{"compound": "Lu3ScHfN4", "space_group": "Cm", "system": "+3% shear strain between [010] and [100]", "method": "DFT (r2SCAN)", "density of states within about 0.2 eV of the Fermi energy [states/eV per atom]": 0.312, "E_strain [meV per atom]": 4.264, "τ_shear [GPa]": 3.173}